{"compound": "[Ti(C2H5NO2)(OH)3(H2O)2]+ in water", "system": "distorted octahedral, singlet, ligand bound by 1 carboxyl O, protonated at amine N; ligand, in any protonation state: glycinate", "method": "ωB97M-V/SMD//B3LYP-D4 with no outer waters", "intrinsic atomic orbital partial charge on titanium [e]": 1.49, "intrinsic atomic orbital charge on the glycinate ligand [e]": 0.24, "⟨q_IAO⟩ of the H₂O ligands [e]": 0.15, "IAO charge per coordinated OH group (avg.) [e]": -0.35, "intrinsic atomic orbital (IAO) charge of the most positive hydrogen [e]": 0.438}
{"compound": "water-solvated [Ti(H2PO2)(OH)3(H2O)2] complex", "system": "distorted octahedral, singlet, ligand bound by 1 O; ligand, in any protonation state: hypophosphite", "method": "ωB97M-V/SMD//B3LYP-D4 with no outer waters", "intrinsic atomic orbital partial charge on titanium [e]": 1.48, "H2PO2 ligand charge (IAO) [e]": -0.58, "IAO charge per coordinated OH group (avg.) [e]": -0.38, "⟨q_IAO⟩ of the H₂O ligands [e]": 0.11, "intrinsic atomic orbital (IAO) charge of the most positive hydrogen [e]": 0.433}